BaAg2F12 in P-4m2; mBEEF (remark: doubtful); mean electron mass 1.74 m_e
CoIrP₂Sb₂ in Pc; AK13; mean electron mass 0.48 m_e
ZnGePAs in Cc; v2-sregTM (remark: doubtful); mean electron mass 0.22 m_e
AsSe₂ in C2/m; vdW-DF2; mean electron mass 0.24 m_e
Ag₂GaInS₄ in C2/m; PBEsol; mean electron mass 0.17 m_e
BaSrTiSnO6 in F-43m; WC; mean electron mass 0.45 m_e
Br₂Pb₃S₂ in C2/m; PBEsol; mean electron mass 0.30 m_e
AgCsKSb in Ama2; HSE06; mean electron mass 0.24 m_e
F₁₂PbSn₃ in P4/mmm; vdW-DF (remark: doubtful: the cell's symmetry or starting geometry may have kept it from a lower structure); mean electron mass 0.60 m_e
Cd3Zn2Te5 in Cm; r2SCAN; mean electron mass 0.10 m_e
Na5AuBr3Cl in Cm; PBEsol (remark: doubtful); mean electron mass 0.64 m_e
AsSb₃Se₆ in P2₁/m, freestanding sheet, thickness of 2 layers; HISS; mean electron mass 0.22 m_e
HfTiSnS6 in Cm, sheet, 3 layers; HISS; mean electron mass 0.46 m_e
ClI₃In₂RbTl in Pm; HSE06; mean electron mass 0.42 m_e
HNSr in I4mm; HISS; mean electron mass 0.34 m_e
Al₄Ga₃InN₆P₂ in Cm; PBEsol (remark: doubtful: the gap is so narrow that the bands may be inverted); mean electron mass 0.24 m_e
NiO₂ in P6₃mc, freestanding sheet, thickness of 4 layers; HSE06+D3; mean electron mass 0.73 m_e
Cl₂N₃SSeV in P-1; r2SCAN+D3(BJ); mean electron mass 3.46 m_e
BeCdSe₂ in Pmc2₁; r2SCAN; mean electron mass 0.17 m_e
GaInLa₂O₆ in P2₁/c; r2SCAN; mean electron mass 0.51 m_e
CdFrI₃ in C2/m; MS1; mean electron mass 0.41 m_e
AsBaHMg in P4/nmm; PBEsol; mean electron mass 0.57 m_e
GeInO₃ in P-31m; LDA; mean electron mass 0.21 m_e
Ca₂Cl₂O in P-3m1; HSE06+D3; mean electron mass 0.83 m_e
Sr2ZnO2I2 in I4/mmm, sheet, 3 layers; EV93; mean electron mass 0.38 m_e
Cl₆Cu₂Te in R-3; mBEEF (remark: doubtful); mean electron mass 1.06 m_e
O₄SbSc in P2₁/c; SCAN+rVV10; mean electron mass 0.47 m_e
Mg₅S₄Se₂Sr in C2; GLLB-SC (remark: doubtful); mean electron mass 0.26 m_e
AuLaS₂ in C2/m; r2SCAN+D3(BJ); mean electron mass 0.40 m_e
Mo₂S₆W in Cm, freestanding sheet, 1 monolayer; rVV10; mean electron mass 0.43 m_e
AlFe₂GaH₁₂K₂ in C2; PBEsol; mean electron mass 1.31 m_e
BaSr3PBr5 in Imm2; PBEsol; mean electron mass 0.46 m_e